DFT results

N2H4 adsorbate on Ir(211) precovered with acetylacetonate (acac) at an areal density of 1.6 nm⁻², 1.82 nm² cell, acac: acetylacetonate by optB88-vdW//rev-vdW-DF2 (remark: the same calculation in rev-vdW-DF2 missed its lab check on clean surfaces; the layer rearranges into a higher form than its reference, and a lower one may exist; the layer has a lower arrangement that the search missed; the search may have missed a lower arrangement of the layer) → adsorption energy, with more negative values meaning stronger binding -2.13 eV
1,3-cyclohexadiene adsorbed on Ru(0001) precovered with 5.9 CH3 per nm², 1.02 nm² cell, chd: 1,3-cyclohexadiene by RPBE//rev-vdW-DF2 (remark: the same calculation in rev-vdW-DF2 missed its lab check on clean surfaces) → adsorption energy, with more negative values meaning stronger binding 0.85 eV, ΔΔE_ads vs. clean surface (positive = weaker binding) 1.57 eV
SiH3(NiPr2) adsorbed on aminated monoclinic HfO2(001), with 3.8 bridging NH2 and 3.8 bridging OH per nm², coverage 0.95 per nm², intact by r2SCAN+rVV10 (remark: not checked against measurements; the surface is metastable, as it has a lower form) → Ead (negative values indicate attraction to the surface) -0.74 eV
MoI3 adsorbed on the Si-terminated Mo3Si(110) surface precovered with 17.7 Si atoms/nm², cell cross-section 1.35 nm^2 by rev-vdW-DF2 (remark: this method missed its lab check on clean surfaces; the surface itself rearranges; the search may have missed a lower arrangement of the layer) → adsorption energy, with more negative values meaning stronger binding -4.99 eV, ΔΔE_ads vs. clean surface (positive = weaker binding) 0.33 eV
MgCp2 adsorbed on Si(111), with one Cl on each top Si atom, adsorbed as the whole molecule, 0.87 per square nanometre by HSE06-D3//r2SCAN+rVV10 (remark: not checked against measurements) → Ead (negative values indicate attraction to the surface) -0.46 eV
CH3 on Cp-precovered Rh(111) (1.9 Cp/nm²), cell cross-section 1.57 nm^2 by optB88-vdW//rev-vdW-DF2 (remark: the same calculation in rev-vdW-DF2 missed its lab check on clean surfaces) → adsorption energy, with more negative values meaning stronger binding -2.00 eV
H2 on O-precovered Mo(321) (10.8 O/nm²), cell cross-section 1.11 nm^2 by r2SCAN+rVV10//rev-vdW-DF2 (remark: the same calculation in rev-vdW-DF2 missed its lab check on clean surfaces) → adsorption energy, with more negative values meaning stronger binding -0.57 eV
NiCl2 adsorbed on the Si-terminated NiSi2(111) surface precovered with 15.6 Si atoms/nm², cell cross-section 1.15 nm^2 by rev-vdW-DF2 (remark: this method missed its lab check on clean surfaces; an adsorbed state may be short-lived; it may split as it lands) → adsorption energy, with more negative values meaning stronger binding -3.17 eV, ΔΔE_ads vs. clean surface (positive = weaker binding) 0.01 eV